{"formula": "trigonal CdSnSb2", "sg": "P3m1", "xc": "optB88-vdW", "K0 [GPa]": 34}